Formula  Case  Functional  Remark  Result
reaction Cu(Cp)* → Cu(cyclo[CCHCHCHCH])* + H* on Cu(111)  -  rev-vdW-DF2  -  breaking C-H bond distance at the TS 1.77 Å; ν‡ (magnitude of the imaginary frequency, fixed slab) 1072 1/cm; net Bader charge of the adsorbate at the transition state -0.38 e; zero-point vibrational energy correction to the forward reaction barrier -0.23 eV
reaction Co(iPr-amd)2* → Co(CH3CH(CH3)NC(CH2)NCH(CH3)CH3)(iPr-amd)* + H* on Co/Si-terminated CoSi2(110)  iPr-amd: N,N'-diisopropylacetamidinate  rev-vdW-DF2  the barrier may be far too high, as the path may not begin at the reactant's lowest pose  breaking C-H bond distance at the TS 1.48 Å; ν‡ (magnitude of the imaginary frequency, fixed slab) 858 1/cm; net Bader charge of the adsorbate at the transition state -0.73 e; zero-point vibrational energy correction to the forward reaction barrier -0.12 eV
reaction Zr(N(CH3)2)2* → Zr(CH3NCH2)(N(CH3)2)* + H* on Al-terminated D023-ZrAl3(110)  -  rev-vdW-DF2  the barrier may be too low, as DFT didn't follow the whole path  breaking C-H bond distance at the TS 1.63 Å; ν‡ (magnitude of the imaginary frequency, fixed slab) 950 1/cm; net Bader charge of the adsorbate at the transition state -0.75 e; zero-point vibrational energy correction to the forward reaction barrier -0.15 eV
CH₃CCHC* → CH₂CCHC* + H* on the Al-terminated Ni₂Al₃(101̄1) surface  -  rev-vdW-DF2  -  breaking C-H bond distance at the TS 1.70 Å; ν‡ (magnitude of the imaginary frequency, fixed slab) 798 1/cm; net Bader charge of the adsorbate at the transition state -3.20 e; zero-point vibrational energy correction to the forward reaction barrier -0.17 eV
the reaction iPr-amd* → CH3CH(CH3)NC(CH3)NC(CH3)CH3* + H* on Al-terminated NiAl(100)  iPr-amd: N,N'-diisopropylacetamidinate  rev-vdW-DF2  -  breaking C-H bond distance at the TS 1.61 Å; ν‡ (magnitude of the imaginary frequency, fixed slab) 601 1/cm; net Bader charge of the adsorbate at the transition state -2.46 e; zero-point vibrational energy correction to the forward reaction barrier -0.21 eV
reaction Pt(acac)* + O* → Pt(CH₃C(O)CHC(CH₂)O)* + OH* on Pt(111)  acac: acetylacetonate  rev-vdW-DF2  the barrier may be too low, as DFT didn't follow the whole path  breaking C-H bond distance at the TS 1.59 Å; TS H···O distance (bond formation) 1.09 Å; ν‡ (magnitude of the imaginary frequency, fixed slab) 155 1/cm; net Bader charge of the adsorbate at the transition state -0.37 e; zero-point vibrational energy correction to the forward reaction barrier -0.13 eV
reaction Ti(C6H6)2* → Ti(cyclo[CCHCHCHCHCH])(C6H6)* + H* on Si-terminated C54-TiSi2(111) precovered with 7.7 CH3 per nm²  1.82 nm² cell  rev-vdW-DF2  the surface itself rearranges; the layer rearranges into a higher form than its reference, and a lower one may exist; the barrier may be too low, as DFT didn't follow the whole path  breaking C-H bond distance at the TS 1.66 Å; ν‡ (magnitude of the imaginary frequency, fixed slab) 711 1/cm; net Bader charge of the adsorbate at the transition state -0.50 e; zero-point vibrational energy correction to the forward reaction barrier -0.14 eV
the reaction C2H6* → C2H5* + H* on Al/Ru-terminated RuAl(110)  -  rev-vdW-DF2  -  breaking C-H bond distance at the TS 1.58 Å; ν‡ (magnitude of the imaginary frequency, fixed slab) 955 1/cm; net Bader charge of the adsorbate at the transition state -0.18 e; zero-point vibrational energy correction to the forward reaction barrier -0.13 eV